Simulation summary

| Crystal | Space group | Method | Result |
|---|---|---|---|
| LiAs2O3Cl | P6mm | r2SCAN+rVV10 | ρ 3.57 g cm⁻³; energy above the convex hull of competing phases 38 meV per atom; cohesive energy (E_coh) 4.01 eV per atom |
| Ta2MnCo5B2 | P4/mbm | DFT-PBE | ρ 11.10 g cm⁻³; energy above the convex hull of competing phases 7 meV per atom; cohesive energy (E_coh) 6.17 eV per atom; density of states at the Fermi level 0.65 per eV per atom |
| BaLaFe₈ | P3̄m1, no. 164 | DFT-r2SCAN | ρ 6.26 g cm⁻³; energy above the convex hull of competing phases 67 meV per atom; cohesive energy (E_coh) 4.26 eV per atom; density of states at the Fermi level 0.79 per eV per atom |
| Ti₂Ni₂Sn | P4₂/mnm, no. 136 | DFT-r2SCAN | ρ 7.51 g cm⁻³; energy above the convex hull of competing phases 13 meV per atom; cohesive energy (E_coh) 4.88 eV per atom; density of states at the Fermi level 0.46 per eV per atom |